* Heusler InCu2Ce, neutral vacancy on the In sublattice, 32 atoms/cell: HSE06 (remark: doubtful: the run may have ended in a false, metastable or unconverged electronic or spin state) N(E) within ~0.4 eV of E_F 0.480 states/eV per atom, spin polarisation near the Fermi level 6.57 %, total spin magnetic moment of the cell 6.469 μB
* (100)-oriented α-dimagnesium tricarbide surface, 15.8 Å thin film: r2SCAN surface energy per unit area 1.53 J m-2
* Rb2OsF6 (space group Fm-3m): HSE12 largest on-site spin moment 1.689 μB
* SrCa2Pt8Pd (space group C2/m): r2SCAN+SOC N(E) within ~0.4 eV of E_F 0.588 states/eV per atom
* H6AlO4I (space group C2/c), Ga incorporated on the Al sublattice, substituted fraction x = 1/4: HSE06 (remark: doubtful: it includes the strain energy of another functional's geometry) substitution energy 3.20 eV
* (10-10)-oriented PtCo2Te6 surface (space group P-31m), 11.6 Å thin film: r2SCAN mean nearest-neighbor separation 2.495 Å, vertical distance between the film's topmost and bottommost nuclei 10.14 Å, shortest nearest-neighbor distance 2.421 Å
* (110)-oriented SrBa2SeO6 surface (space group Fm-3m), 5.9 Å thin film: HSE06 theoretical bandgap energy 2.79 eV
* (110)-oriented AlNiPtMg surface (space group F-43m), 8.5 Å thin film: HSE06 N(E) within ~0.2 eV of E_F 0.305 states/eV per atom
* beta-trisilicon tetranitride (space group P6_3/m), neutral vacancy on the N sublattice (site 1 of 2), 28 atoms/cell: r2SCAN total spin magnetic moment of the cell 0.999 μB, largest on-site spin moment 0.111 μB
* Au2Pd5Fe (space group I4/mmm), Cr incorporated on the Fe sublattice, substituted fraction x = 1/4: HSE06 (remark: doubtful: it includes the strain energy of another functional's geometry) substitution energy -0.50 eV
* NiPd5GeSi2 (space group Amm2): MACE-MPA-0 (machine-learned potential) lowest optical phonon frequency at Γ (imaginary shown as negative) 56.30 cm⁻¹
* IrRu (space group P-6m2), Ni incorporated on the Ir sublattice (next to 12 Ir), 25% Ni-doped: PBEsol+DMFT largest persistent d-electron local moment in the paramagnet 0.139 μB, largest instantaneous d-shell moment m_inst 1.586 μB
* (010)-oriented BiCd2Ag3O6 surface (space group C2/m), 15.2 Å thin film: HSE06 (remark: doubtful: this k-mesh is coarse for a metal) electron affinity χ 4.77 eV
* HfTa5C6 (space group P-3m1), W substituting for Hf, 1 in 4: TM N(E) within ~0.4 eV of E_F 0.298 states/eV per atom
* Cu3MgSr3 (space group P2_1/m), neutral vacancy on the Sr sublattice (6-fold site), 28 atoms/cell: r2SCAN+rVV10 N(E) within ~0.4 eV of E_F 0.550 states/eV per atom
* Ga2RaSiSe6 (space group P1), neutral H in an interstitial position, 30 atoms/cell: HSE06 theoretical highest occupied to lowest unoccupied eigenvalue gap 1.414 eV, total spin magnetic moment of the cell 1 μB, largest on-site spin moment 0.337 μB
* Zr3Sc3Sn2 (space group Fmmm): HSE06 N(E) within ~0.4 eV of E_F 0.945 states/eV per atom
* Rh4Co5 (space group I4/mmm), (110) surface, 10.8 Å film: HISS (remark: doubtful) vacuum work function 4.36 eV
* ThSe2Cl2 (space group C2/m), two-dimensional (2D) nanosheet, 3L: MGGAC theoretical smallest direct gap 2.104 eV
* Si2Te, two-dimensional (2D) nanosheet: TASK electron affinity χ 3.92 eV
* A15 PdV3, Ru incorporated on the vanadium sublattice, substituted fraction x = 1/24: HSE06 substitution energy -0.46 eV
* BeO (space group P42/mnm): MVS median of the optical transition energies 15.59 eV
* HfZrO (space group P21/c), Nb substituting for Zr, 1 in 8: PBEsol N(E) within ~0.4 eV of E_F 0.396 states/eV per atom
* (100)-oriented NiCo2Fe2 surface (space group I4mm), 4.9 Å thin film: HSE06 (remark: doubtful: the run may have ended in a false, metastable or unconverged electronic or spin state) N(E) within ~0.2 eV of E_F 0.273 states/eV per atom, spin polarisation near the Fermi level -6.98 %, largest on-site spin moment 3.287 μB
* Sn2Ge3Te5 (space group Cm): HSE06 theoretical bandgap energy 0.49 eV
* (100)-oriented PtBaGe3 surface (space group I4mm), 4.6 Å thin film: PBEsol N(E) within ~0.2 eV of E_F 0.697 states/eV per atom
* AsTe2 (space group C2/m): r2SCAN length of lattice vector a 16.34 Å, b-axis length 4.171 Å, unit-cell parameter c 6.271 Å, density ρ 5.518 g/cm3, mean nearest-neighbor separation 2.650 Å, lattice angle β of the conventional cell 111.6 deg
* wurtzite-stannite Cu2MgSiS4, B incorporated on the Si sublattice, substituted fraction x = 1/4: optPBE-vdW substitution energy 1.16 eV
* LuCo3B2 (space group P6/mmm), neutral Co vacancy, 36-atom cell: r2SCAN mean outward relaxation of the nearest neighbours around the defect -0.012 Å, largest host-atom relaxation distance 0.055 Å
* U2Ni2In (space group P4/mbm), Mg substituting for In, 1 in 6: BEEF-vdW (remark: doubtful: the average over energy may be far from the value at the Fermi level itself, and can even change the other way) spin polarisation near the Fermi level 59.83 %
* Mo2W3V3 (space group Immm): PET-OMat-S (machine-learned potential) volume 15.0 Å³/atom
* Mo4Ta4Nb (space group Imm2): r2SCAN+D3(BJ) E_form -0.16 eV/atom